Calculations on tetragonal MgBa$_{2}$Cl$_{4}$I$_{2}$ in I4/mmm, tetragonal (P = 1.5 GPa) with DFT (PBEsol) yield a hole effective mass (harmonic mean over directions) of 1.152 m0.